gaseous W(O)H2, name: dihydridooxotungsten | ωB97X-D3(BJ) | Hirshfeld charge on the W atom: 0.57 e | Hirshfeld charge on the O atom: -0.30 e | Hirshfeld charge on each H atom: -0.14 e | Hirshfeld spin population on the W atom: 2.00 | Hirshfeld spin population on the O atom: -0.04 | Hirshfeld spin population on each H atom: 0.02
gaseous W(PF3)2, name: bis(trifluorophosphine)tungsten | ωB97X-D3(BJ) | Hirshfeld charge on the W atom: 0.19 e | Hirshfeld charge on each trifluorophosphine ligand: -0.09 e | Hirshfeld spin population on the W atom: 1.81 | Hirshfeld spin population on each trifluorophosphine ligand: 0.10